DFT results

1. Mg3SSe2 in #71, (100) surface, 7.6 Å thick: HSE06 hybrid DFT mean nearest-neighbour distance 2.502 Å, slab thickness between the outermost nuclei 6.052 Å, min. internuclear distance 2.419 Å
2. RuRh5Pd2 in I4/mmm, neutral Rh-on-Pd antisite, 32-atom cell: EV93 density of electronic states g(E) within roughly 0.4 eV on either side of the Fermi level 1.339 states/eV per atom
3. Ti5Nb5Mo2 in #12, neutral antisite Ti on the Nb sublattice (next to 4 Nb and 10 Ti), 36-atom supercell, elemental reference states: DFT (PBEsol) energy of formation 0.10 eV
4. Mg2CdS2Se in #36: r2SCAN meta-GGA formation energy from the elements -1.34 eV atom⁻¹